First-principles data

With r2SCAN, we obtain for a Rh atom occupying a Ti lattice site in rutile titania (charge -1) a Bader charge of O (mean over 6 atoms 2.0 Å from the defect's centre) of -1.07 e, a Bader charge of Ti (mean over 2 atoms 2.9 Å from the defect's centre) of 2.33 e, a Bader charge of O (mean over 4 atoms 3.5 Å from the defect's centre) of -1.17 e, a Bader charge of O (one atom 3.6 Å from the defect's centre) of -1.17 e and a Bader charge of Ti (mean over 2 atoms 3.6 Å from the defect's centre) of 2.33 e.
Calculations on the surface reaction Ru(acac)2(CO)2* -> Ru(acac)(CO)2* + acac* on the (10-15) surface of Ru precovered with 5.9 Al per nm² (1.69 nm² cell, acac: acetylacetonate) with rev-vdW-DF2 (remark: this method missed its lab check on clean surfaces' barriers; the barrier may be too high, as the path starts above the reactants' lowest state; an earlier saddle may be higher) yield an activation barrier from the adsorbed reactant of 0.50 eV and an energy of the transition state relative to the gas-phase reactant of -4.03 eV.